- PdSi (Pnma, orthorhombic), MnP-type structure, axes b < a < c, in shear on (010) along [100], other stresses relaxed: PBEsol (remark: the same calculation in r2SCAN missed its lab check) theoretical shear strength at the first true-stress peak 9.95 GPa
- AlN (P6_3mc, hexagonal), ordered O-for-N substitution (1 per 8 N sites), wurtzite structure, neutral Al8N7O cell of symmetry Cm, in shear on (10-10) along [-12-10], other stresses relaxed: RPBE (remark: not checked against measurements; the structure may change to another form before the highest stress; may be of another magnetic state; the cell distorts with no load, and only one orientation of that was followed; earlier instabilities weren't tested; the guest probably rearranges at a first, lower peak) ideal shear strength (a later, higher peak of the true stress) 15.9 GPa